Computed values

When an O atom (bonded to 2 Ge at 1.76 Å with an angle of 125°; 4.2 Å from the defect's centre; 5.0 Å into the amorphous GeO2 from the interface) at a Ge dangling bond (backed by three O) (charge -1; 3.4 Å into the amorphous GeO2 from the interface) in a stack of GeO2 on Ge(001) is calculated with r2SCAN ΔSCF on HSE06 geometries (remark: atoms' shifts narrowly missed their lab check; one small model of the interface), the O 1s binding energy shift relative to the average inside the defect-free amorphous GeO₂ is -0.45 eV.

When the Y-Y pair (Y_Zr–Y_Hf) in ordered Hf₀.₅Zr₀.₅O₂ in No. 7 (polar orthorhombic phase, Hf and Zr in alternate (001) planes, charge 0, atom: O with 1 Hf at 2.01 Å, 1 Zr at 2.19 Å and 2 Y at 2.19 to 2.29 Å, 2.2 Å from the defect) is calculated with r2SCAN ΔSCF (remark: such values missed their lab check), the O 1s binding energy shift with respect to the corresponding site in the pristine bulk is -0.24 eV, the O 1s core-level binding energy shift relative to the average over O sites in the perfect crystal is -0.01 eV, the initial-state O 1s binding-energy shift with respect to the corresponding site in the pristine crystal is -0.36 eV and the screening contribution to the O 1s binding-energy shift with respect to the corresponding site in the pristine crystal is 0.12 eV.

When Os substituting for Ge in tetragonal GeO₂ (charge +2, atom: O with 1 Os at 1.87 Å and 2 Ge at 1.98 Å, 1.9 Å from the defect) is calculated with PBEsol ΔSCF on r2SCAN geometries (remark: such values missed their lab check; less sure, as charge may have moved towards the hole), the O 1s core-level shift relative to the perfect crystal is 1.11 eV.

When an O atom (bonded to 1 H at 0.98 Å and 2 Al at 1.78 to 1.94 Å; bonded to the added H; 1.1 Å into the amorphous Al2O3 from the interface) at a regular Sn-Al bond with added H (charge +1; 0.3 Å into the SnO from the interface) in a stack of amorphous Al2O3 on SnO(001) is calculated with HSE06 ΔSCF on HSE06+D3(BJ) geometries (remark: atoms' shifts narrowly missed their lab check; one small model of the interface; the passivant doesn't stay bonded at the defect; the named bond stays whole, and another breaks; includes this model's interface dipole), the O 1s XPS chemical shift relative to the average binding energy inside defect-free SnO is 3.72 eV.

We ran HSE06 ΔSCF on r2SCAN+rVV10 geometries on an O atom (in C9H24N3O3Zr; bonded to O and C; accepting 2 H bonds from O) of the adsorbed product of the step O-Zr(NEtMe)3* + O3 → O-Zr(NEtMe)2(NMeCHMe-OOOH)* (earlier: Zr(NEtMe)4 binds at O-H and loses NEtMe as HNEtMe) on (101) surface of α-cristobalite SiO₂ with a single-silanol density of 4.9 nm⁻² (adsorbate coverage of 0.61 per nm²) (remark: not checked against measurements; the product may have lower forms; less sure, as electrons probably drifted into a level that the hole pulls down) and found that its O 1s core-level shift (CLS) from O bonded to O in the free O₃ molecule is -3.14 eV.

When an O atom (bonded to 1 Al at 1.74 Å and 2 Hf at 1.99 to 2.76 Å; 3.2 Å from the defect's centre; 1.3 Å into the amorphous Al2O3 from the interface) at an O vacancy (charge -2; 0.5 Å into the amorphous Al2O3 from the interface) in a stack of HfO₂ on Al₂O₃ (both amorphous) is calculated with r2SCAN ΔSCF on HSE06 geometries (remark: atoms' shifts narrowly missed their lab check; one small model of the interface), the O 1s binding energy shift relative to the average inside the defect-free amorphous Al₂O₃ is -1.14 eV.

When an O atom (bonded to 2 Si at 1.66 Å with an angle of 162°; 3.0 Å from the defect's centre; 2.7 Å into the amorphous SiO2 from the SiO2/HfO2 interface nearest the channel's lower face) at a Si dangling bond (backed by two Ge and one Si) with added OH (charge 0; 0.3 Å into the amorphous SiO2 from the Si0.75Ge0.25/SiO2 interface at the channel's lower face) in a stack of HfO₂ with an interfacial layer of SiO₂ on Si₀.₇₅Ge₀.₂₅(001) strained to match silicon is calculated with r2SCAN ΔSCF on HSE06 geometries (remark: atoms' shifts narrowly missed their lab check; one small model of the interface; the alloy is an ordered stand-in), the XPS binding-energy shift of O 1s from the same atom's defect-free value is -0.16 eV.

When an O atom (in C4H10AlO4; bonded to O and Al) of the adsorbed product of the step O-AlMe(OiPr)* + O3 → O-Al(OiPr)(OOOMe)* (earlier: AlMe2(OiPr) monomer binds at O-H and loses Me as CH4) on hydroxylated α-Al₂O₃(0001) surface with 15.3 bridging OH groups per nm² (adsorbate coverage of 0.73 per nm²) is calculated with PBEsol ΔSCF on r2SCAN+rVV10 geometries (remark: not checked against measurements; the product may have lower forms), the O 1s core-level shift (CLS) from O bonded to O in the free O₃ molecule is -5.44 eV.

We ran HSE06 ΔSCF on r2SCAN+rVV10 geometries on an O atom (in C4H10AlO; bonded to C and Al, and to Hf of the surface) of the adsorbed product of the step O-H* + AlMe2(OiPr) → O-AlMe(OiPr)* + CH4 on hydroxylated monoclinic HfO2(-111), with 2.3 terminal OH, 2.3 bridging OH and 2.3 H2O per nm² (coverage 0.76 per nm²) (remark: not checked against measurements; the product may have lower forms) and found that its O 1s XPS chemical shift vs. the O atom bonded to C and Al in gas-phase dimethylaluminium isopropoxide (DMAI) is -0.22 eV.

We ran r2SCAN ΔSCF on an O atom (neighbours Ga at 1.87 Å (which has 4 O), Zn at 2.01 Å (4 O), Zn at 2.01 Å (3 O), Zn at 2.02 Å (4 O); 2.73 Å from the defect) at interstitial H (charge -1; as H on metal; nearest metals Zn at 1.6 Å, In at 2.6 Å, Zn at 2.7 Å, Ga at 3.1 Å and Zn at 3.1 Å) in amorphous multicomponent oxide with In, Ga and Zn cations in a mole ratio of 5:1:6 (remark: not checked against measurements; a learned potential made the glass; usually not the lowest form at this charge; includes a lasting rearrangement of the glass; without the cell's charged background, about 0.2 eV higher per unit of positive charge) and found that its oxygen 1s core-level binding energy minus its mean value in the film without defects is 0.65 eV.

We ran HSE06 ΔSCF on an O atom (bonded to 2 Si at 1.59 to 1.65 Å with an angle of 129°; 3.9 Å from the defect's centre; 3.3 Å into the amorphous SiO2 from the interface) at an N vacancy (charge +3; 0.6 Å into the GaN from the interface) in a stack of SiO₂/GaN(11̄00) interface (remark: atoms' shifts narrowly missed their lab check; one small model of the interface; includes a wider rearrangement of the stack; atoms move off their sites; not converged with the cell's size) and found that its O 1s binding energy shift relative to the average inside the defect-free amorphous SiO₂ is 3.18 eV.

We ran HSE06 ΔSCF on an O atom (bonded to 3 Al at 1.74 to 1.85 Å; 2.9 Å from the defect's centre; 1.3 Å into the amorphous Al2O3 from the interface at the N face (000-1) of Al0.25Ga0.75N) at an N dangling bond (backed by two Ga and one Al) with S in place of the N (charge 0; 0.6 Å into the Al0.25Ga0.75N from the interface at the N face (000-1) of Al0.25Ga0.75N) in a stack of Al₂O₃/Al₀.₂₅Ga₀.₇₅N(0001) interface (remark: atoms' shifts narrowly missed their lab check; one small model of the interface; the glass has partly ordered) and found that its XPS binding-energy shift of O 1s from the same atom's defect-free value is -0.19 eV.